compound	symmetry	functional	net magnetic moment [μB per atom]
Ba4Fe2O7	P21/c	PBE+U	0.00
orthorhombic TiTaO₄	Cmmm	DFT-PBE	0.12